Computed values

amorphous Si3N4 with 4.3 F and 4.3 NH per nm², N atom (bonded to 2 C and Hf, and to Si of the surface) of intact adsorbed Hf(NMe2)4, coverage 0.86 per nm² / r2SCAN ΔSCF on r2SCAN+rVV10 geometries (remark: not checked against measurements; one small patch, and a learned potential made the glass; the surface is metastable, as it has a lower form) / core-level N 1s binding-energy shift (relative to N bonded to 2 C and Hf in gaseous Hf(NMe2)4): 0.85 eV / initial-state part of the N 1s shift (relative to N bonded to 2 C and Hf in gaseous Hf(NMe2)4): 1.87 eV / final-state (screening) part of the N 1s shift (relative to N bonded to 2 C and Hf in gaseous Hf(NMe2)4): -1.02 eV
HfSi2 (space group Cmcm), unsupported Ø 1.3 nm nanowire with [001] axial orientation, made, 30 atoms per repeat, as Hf10Si20 / RPBE on rescaled r2SCAN geometries (remark: this method missed its lab check on elements' work functions) / work function: 3.69 eV
Al7BN8 (space group Cm), substitutional nickel on the aluminum site, an ordered alloy, on the 4b site with 4 N neighbours at a mean 1.90 Å / r2SCAN with HSE06 band edges (remark: less sure for a partly filled d or f shell; an unsure finite-size correction; the carriers may be the host's own; a charge may not be stable; the host's gap may be too narrow; this method missed its lab check) / transition level above valence band (-2/-3): 4.76 eV / transition level below conduction band (-2/-3): 0.33 eV
H3PO4 + Si(OH)3(OGa(OH)2(H2O)) → P(O)(OH)2(OGa(OH)2(H2O)) + Si(OH)4 (in aqueous solution), undissociated molecules at 1 mol/L in pure water, no explicit solvent / ωB97M-V/SMD//B3LYP-D4 (remark: checked against only a few measurements) / Gibbs energy of reaction at 25 °C: -25.1 kJ/mol / electronic energy of reaction: -24.5 kJ/mol
the reaction SiH3CH3* → CH3* + SiH3* on Ni/Si-terminated NiSi(111) precovered with 6.9 Cl per nm², 1.16 nm² cell / rev-vdW-DF2 (remark: this method missed its lab check on clean surfaces' barriers; the barrier may be too high, as the path starts above the reactants' lowest state; the saddle has no imaginary mode on a rigid slab; the layer rearranges into a higher form than its reference, and a lower one may exist; the clean surface was searched harder than the layer; it binds differently on the clean surface) / energy of the transition state less that on the clean surface, both relative to the gas: 0.65 eV
SnO (space group P4/nmm), litharge structure, in tension along [001], other stresses relaxed / rev-vdW-DF2 / true tensile stress (at 1% tensile strain): 0.28 GPa / true tensile stress (at 2.5% tensile strain): 0.64 GPa / true tensile stress (at 5% tensile strain): 1.08 GPa / true tensile stress (at 7.5% tensile strain): 1.36 GPa / true tensile stress (at 8.1% tensile strain): 1.43 GPa / true tensile stress (at 8.8% tensile strain): 1.48 GPa
amorphous gallium zinc oxide with an atomic Ga:Zn ratio of 2:1, O atom (bonded to 1 Ga and 2 Zn; 2.77 Å from the defect) at an O vacancy with one H 3.5 Å away (charge -1; as H on metal; the missing O was bonded to 2 Ga and 1 Zn; the metals nearest to the vacant site are Ga at 1.3 Å, Ga at 1.8 Å, Zn at 2.1 Å, Ga at 3.2 Å and Ga at 3.5 Å) / LAK on r2SCAN geometries (remark: such values missed their lab check; a learned potential made the glass; metals trap two of the electrons) / quadrupole coupling C_Q of ¹⁷O: 6.41 MHz
bixbyite In2O3(111) ALD starting surface with 3.4 bridging hydroxyls (OH) per nm², reaction O-H* + InBr3 → O-InBr2* + HBr (first ligand exchange), 1.78 nm² cell / transition-state theory on HSE06-D3(BJ)//r2SCAN+rVV10 (remark: r2SCAN+rVV10 missed its lab check on barriers; the products lie above the transition state; the saddle may be that of another motion) / log10 of the rate constant of crossing the barrier in s⁻¹ (from the adsorbed state, 100 °C): -12.4 / log10 of the rate constant of crossing the barrier in s⁻¹ (from the adsorbed state, 200 °C): -6.7 / log10 of the rate constant of crossing the barrier in s⁻¹ (from the adsorbed state, 300 °C): -3.1 / log10 of the rate constant of crossing the barrier in s⁻¹ (from the adsorbed state, 400 °C): -0.5